Pt₂Mg₃Ag₃ [No. 166], 1 + 1 superlattice by DFT (r2SCAN) => formation energy -0.36 eV atom⁻¹
Sc4Te2SeS [R3m], 1 + 1 superlattice by DFT (LDA) => mean density of states in a window of roughly ±0.4 eV centred on E_F 0.448 states/eV per atom
Mg₂TiGeO₆ [No. 12], 1 + 1 superlattice by hybrid DFT (HSE06) => ρ_calc 4.701 g cm⁻³, ⟨d_NN⟩ 1.937 Å, unit-cell parameter a 9.354 Å, cell length b 2.835 Å, lattice parameter c 7.071 Å, interaxial angle β in the conventional cell 93.04 degrees
HfTaSi [No. 46] by DFT (r2SCAN) => unit-cell parameter a 5.128 Å, cell length b 6.336 Å, lattice parameter c 6.325 Å, ρ_calc 12.52 g cm⁻³, ⟨d_NN⟩ 2.651 Å, average distance from Ta to its 15 nearest neighbors 3.083 Å